monoclinic Ag5Cu3 (space group Cm, No. 8), neutral silver vacancy defect (site 2 of 4), 32-atom cell by r2SCAN -> N(E) within ~0.4 eV of E_F 0.273 states/eV per atom
NaCl-type magnesium selenide, vanadium incorporated on the magnesium sublattice, 1 in 16 by r2SCAN -> total spin moment per cell 2.999 μ_B, maximum local spin moment 2.630 μ_B
trigonal CsKNa2Te2 (space group P-3m1, No. 164), (11-20)-oriented surface, 10.7 Å film by r2SCAN -> surface energy γ 0.31 J m-2
monoclinic Li2GeZrSe4 (space group P2/m, No. 10), chlorine incorporated on the selenium sublattice (next to 1 Ge, 3 Li and 2 Zr), 1 in 16 by PBEsol -> ΔE_sub -0.46 eV
cubic Sc6Sn2N (space group Fm-3m, No. 225), (111)-oriented surface, 20.5 Å film by PBEsol -> surface energy γ 1.25 J m-2
SnZnO2 (space group Pm), (010) surface, 5.1 Å film by HSE06 -> E_vac − E_CBM 3.22 eV
InGeO3 (space group P-31m), Sn substituting for Ge, 1 in 6 by MACE-MPA-0 (machine-learned potential) -> ΔE_sub 0.50 eV
RuB2 (space group Pmmn), (110) surface, 7.3 Å film by SevenNet-0 (machine-learned potential) -> surface energy γ 1.59 J m-2
La2Rh3Zn (space group R-3m), neutral Rh vacancy, 24-atom cell, from the pure elements by r2SCAN+SOC -> energy of formation 1.84 eV
orthorhombic RuSn4 (space group Ccce, No. 68) by PBEsol (remark: doubtful) -> N(E) within ~0.2 eV of E_F 0.546 states/eV per atom
trigonal Ti4Si2CN (space group P-3m1, No. 164) by MS-B86bl -> N(E) within ~0.4 eV of E_F 0.394 states/eV per atom
Hf2TiN (space group Immm), (010) surface, 8.1 Å film by PET-MAD-S 1.6 (machine-learned potential) -> surface energy γ 2.08 J m-2
orthorhombic TiPt5Au3 (space group Imm2, No. 44) by r2SCAN+SOC (remark: doubtful: it includes the strain energy of another functional's geometry) -> mixing enthalpy with respect to I4/mmm TiPt8 and I4/mmm TiAu8 6.453 meV/atom
Cd8SeTe7 (space group Fmm2), neutral Li interstitial, 32-atom cell by r2SCAN -> maximum host-atom displacement 0.118 Å
orthorhombic CaNb3O6 (space group Immm, No. 71), selenium incorporated on the oxygen sublattice (site 3 of 3), 1 in 24 by HSE06 (remark: doubtful: the cell isn't fully relaxed) -> ΔE_sub 4.86 eV
tetragonal U2Rh2In (space group P4/mbm, No. 127), (100)-oriented surface, 7.5 Å film by BEEF-vdW -> net magnetization 0.89 μB/atom